- As$_{2}$Ga$_{4}$NP in I-42m, (100) face, t$_{film}$ = 10.6 Å: AM05 ionization energy 4.58 eV
- B2 nickel monoaluminide in Pm-3m, Co$_\text{Al}$ defect, 1-in-16 replacement: DFT (PBEsol) density of states within about 0.4 eV of the Fermi level 0.550 states/eV per atom, spin polarisation near the Fermi level -12.07 %, net spin moment of the cell 0.783 μB, largest spin moment on one atom 0.944 μB
- Mg5La2Y in I4/mmm: PET-MAD-S 1.6 (machine-learned potential) lowest optical phonon at the zone centre (negative if imaginary) 69.67 cm⁻¹
- AsO$_{6}$SbSr$_{2}$ in C2/m: DFT (PBEsol) energy of formation -2.10 eV/atom
- CaHfO$_{3}$ (calcium hafnium oxide) in R-3, (11-20) face, t$_{film}$ = 8.3 Å: HSE06 hybrid DFT ionization energy 7.07 eV
- Zr2AuAl2 in C2/m: HSE06 hybrid DFT energy of formation -0.62 eV/atom
- Br$_{3}$Cd$_{2}$ClO$_{4}$Pb$_{4}$ in P1: DFT-LDA hole mass (harmonic mean over directions) 1.108 m_e
- In$_{2}$La$_{2}$NiPt$_{3}$ in P3m1, (11-20) face, t$_{film}$ = 6.9 Å: r2SCAN meta-GGA mean distance to the nearest neighbour 2.719 Å, distance between the film's outermost nuclei 4.970 Å, shortest distance between two atoms 2.551 Å
- FeGe$_{2}$Sc$_{2}$ in Immm: r2SCAN meta-GGA density of states within about 0.4 eV of the Fermi level 0.687 states/eV per atom, spin polarisation near the Fermi level -23.34 %, largest spin moment on one atom 2.560 μB
- Ge$_{2}$Si in P-3m1, (10-10) face, H-passivated thin film, t = 10.3 Å: HSE06 hybrid DFT electron affinity 3.25 eV
- Au$_{2}$InTh in Fm-3m, (110) face, t$_{film}$ = 10.0 Å: r²SCAN+SOC work function 3.99 eV
- O$_{8}$PdPt$_{3}$Rh$_{4}$ in R-3m: DFT (PBEsol) computed band gap 0.00 eV